Calculated properties

Q: What does PBEsol give for Ag_W at the 1/2⟨111⟩ edge dislocation in W (tungsten) (Im-3m) (Burgers vector b = 1/2⟨111⟩, ξ = ⟨112⟩, glide on (110), linear defect density of 1 per 7.7 Å)?
A: The Ag nearest-neighbour distance in bulk is 2.77 Å and the Löwdin charge of Ag in the bulk is 0.62 e.